First-principles data

formula, space group, system, theory, result
θ-TaN, P-6m2, "neutral N interstitial, 36-atom cell, N-rich", PBE, formation energy 4.5 eV
PtSeTe, "P3m1, trigonal", "point defect Rh_{Pt}, sublattice concentration 1/9", r2SCAN+D3(BJ), lattice constant a 3.895 Å; lattice constant c 5.114 Å; mean distance from the doped site to its 6 nearest neighbours 2.572 Å; change in volume per atom -0.394 %